Simulation summary

SevenNet-l3i5 (machine-learned potential) gives Lu₃ScSe₃O₄ (No. 38) a bulk modulus of 83 GPa.
GGA-PBEsol predicts that TaVPd₁₀ (No. 12) has a bulk modulus of 213 GPa.
PET-OMAD-S (machine-learned potential) gives MoAs2 (C2/m) a bulk modulus of 144 GPa.
HSE gives SrAg2SiS3Se (P1) a bulk modulus of 45 GPa.